At the LAK on r2SCAN geometries level, an In atom (neighbours O at 2.06, 2.07, 2.13, 2.16 and 2.24 Å; nearest metal Zn at 2.87 Å; 7.41 Å from the defect) at an O vacancy holding one H (charge 0; as H on metal; the missing O was bonded to 2 In and 2 Zn; nearest metals Zn at 1.7 Å, Zn at 1.7 Å, In at 2.7 Å, Ga at 3.0 Å and In at 3.2 Å) in a-InGaZnO4 (cooling rate 270 K/ps) (remark: not checked against measurements; a learned potential made the glass; the structure isn't a minimum in HSE06; it may ionize in a larger cell; the isotropic part lacks core polarization; this form is never the stable one in HSE06) shows an isotropic ¹¹⁵In hyperfine coupling of 95.0 MHz, a principal ¹¹⁵In hyperfine value (smallest in size) of 91.0 MHz, a principal ¹¹⁵In hyperfine value (middle in size) of 92.0 MHz and a principal ¹¹⁵In hyperfine value (largest in size) of 103 MHz. According to rev-vdW-DF2, the band of the antisymmetric C-H stretch of CH3 bonded to N (the higher in wavenumber of 2 such; 3 modes per cell) at the reacting site after the step O-H* + HfCp(NMe2)3 → O-Hf(C5H5)(NMe2)2* + HNMe2 on α-cristobalite SiO2(101) with a single-silanol density of 4.9 nm⁻² (A_cell = 1.6 nm²) (remark: the product may have lower forms) has a mean length of the stretching bonds of 1.101 Å. At the r2SCAN+rVV10 level, Hf(NMe2)4 adsorbed on bare TiN(100) (0.86 intact molecules per nm²) shows a shortest bond from adsorbate N to surface Ti of 2.28 Å, a shortest bond from adsorbate Hf to surface N of 2.29 Å, a largest change in Hf-N bond length on adsorption of 0.163 Å and a largest change in C-N bond length on adsorption of 0.021 Å. According to r2SCAN, Ta interstitial at the Lomer dislocation in Si (Fd-3m) (Burgers vector 1/2⟨110⟩, line along ⟨110⟩, glide plane (001), core structure: 5/7 ring, one defect per 15.4 Å of line) (remark: this method missed its lab check; the crystal between the cell's cores is strongly sheared) has a binding energy to the dislocation (positive if they attract, Fermi level at mid-gap, charge -1 at the core and 0 in the bulk) of 1.36 eV, a binding energy to the dislocation (positive if they attract, charge +1) of 1.10 eV, a binding energy to the dislocation (positive if they attract, charge 0) of 1.24 eV and a binding energy to the dislocation (positive if they attract, charge -1) of 1.62 eV.